DFT results

| Crystal | Case | Method | Remark | O IAO charge (ground state) [e] |
|---|---|---|---|---|
| all-amorphous HfO2-on-SiO2 stack | O atom (bonded to 1 Si at 1.62 Å and 2 Hf at 2.06 to 2.34 Å; 4.0 Å from the defect's centre; 0.9 Å into the amorphous HfO2 from the interface) at an O vacancy with added H (charge +1; 1.2 Å into the amorphous HfO2 from the interface) in a stack | hybrid DFT (HSE06) | one small model of the interface | -0.84 |
| amorphous Hf0.5Zr0.5O2 on amorphous SiO2 | O atom (bonded to 2 Zr at 2.02 to 2.06 Å and 1 Hf at 2.20 Å; 2.0 Å from the defect's centre; 3.5 Å into the amorphous Hf0.5Zr0.5O2 from the interface) at an O vacancy (charge 0; 2.7 Å into the amorphous Hf0.5Zr0.5O2 from the interface) in a stack | hybrid DFT (HSE06) | one small model of the interface | -0.74 |